DFT results

SiO₂(101) (α-cristobalite, 4.9 single silanols/nm²), band of the scissor of NH2 bonded to N and Ru (one mode per cell) at the reacting site after the step O-Ru(EtCp)* + N2H4 → O-Ru(NHNH2)* + EtCpH (earlier: Ru(EtCp)(dmpd) binds at O-H and loses dmpd as Hdmpd; dmpd = 2,4-dimethylpentadienyl), 1.6 nm² surface cell; rev-vdW-DF2 (remark: such values missed their lab check in r2SCAN+rVV10; the product may have lower forms); harmonic wavenumber: 1576 cm-1